Simulation summary

## GeSi2 (P-3m1), -3% biaxial strain in the (0001) plane
DFT-r2SCAN results
remark: without LO-TO splitting
highest-frequency Γ mode without LO–TO splitting: 528 cm^-1

## Ga3AsSb2 (P63mc)
DFT-PBEsol results
remark: without LO-TO splitting
highest-frequency Γ mode without LO–TO splitting: 246 cm^-1

## Ag4In3GaO8 (P-3m1)
DFT-r2SCAN results
remark: without LO-TO splitting
highest-frequency Γ mode without LO–TO splitting: 658 cm^-1

## aluminum telluride (Al2Te5) (Cmc21)
r2SCAN+D3(BJ) results
remark: without LO-TO splitting
highest-frequency Γ mode without LO–TO splitting: 387 cm^-1

## ordered InAs0.8Sb0.2 (R3m), -1.5% [11-20] uniaxial strain
PET-MAD-S 1.6 (machine-learned potential) results
remark: without LO-TO splitting
highest-frequency Γ mode without LO–TO splitting: 225 cm^-1

## Sr6SSe3Te2 (C2/m)
DFT-r2SCAN results
remark: without LO-TO splitting
highest-frequency Γ mode without LO–TO splitting: 186 cm^-1

## V3Mo5 intermetallic (P4/mmm), at 16 GPa
DFT-PBEsol results
remark: without LO-TO splitting
highest-frequency Γ mode without LO–TO splitting: 335 cm^-1

## cadmium lead fluoride (CdPbF6) (R-3)
DFT-r2SCAN results
remark: without LO-TO splitting
highest-frequency Γ mode without LO–TO splitting: 541 cm^-1

## Ag2GeSiSe4 (Fmm2)
SevenNet-l3i5 (machine-learned potential) results
remark: without LO-TO splitting
highest-frequency Γ mode without LO–TO splitting: 386 cm^-1

## Ca3SSe2 (P-3m1)
optPBE-vdW results
remark: without LO-TO splitting
highest-frequency Γ mode without LO–TO splitting: 281 cm^-1

## YSc2GaN4 (Cmmm), -0.8% biaxial strain in the (001) plane
DFT-r2SCAN results
remark: without LO-TO splitting
highest-frequency Γ mode without LO–TO splitting: 635 cm^-1

## rubidium rhodium selenide (RbRhSe2) (R-3m)
PET-OMat-S (machine-learned potential) results
remark: without LO-TO splitting
highest-frequency Γ mode without LO–TO splitting: 223 cm^-1